When a two-dimensional (2D) nanosheet of As is calculated with r2SCAN meta-GGA (remark: doubtful: it relaxed to a cell whose proportions differ from the given one's by over 8%), the mean in-plane Young's modulus of the sheet is 40.69 N/m.
We ran GFN1-xTB (tight binding) on a sheet of TiSe2 and found that its mean in-plane Young's modulus of the sheet is 36.35 N/m.
We ran vdW-DF2 on a two-dimensional (2D) nanosheet of PbS and found that its mean in-plane Young's modulus of the sheet is 48.54 N/m.
When a two-dimensional (2D) nanosheet of SnSSe is calculated with PET-OMat-S (machine-learned potential), the mean in-plane Young's modulus of the sheet is 56.82 N/m.